crystal & functional & remark & formation energy of the Mo vacancy [eV] & formation energy of the Mo self-interstitial [eV] \\
\hline
Mo bulk self-diffusion & r²SCAN & this method missed its lab check & 3.06 & 7.97 \\